DFT results

DFT (r2SCAN) predicts that rhombohedral ZnAlAsSe in R3m (temperature: 300, carriers: electrons, doping: 19) has a longitudinal modulus, as AMSET was given it of 120 GPa.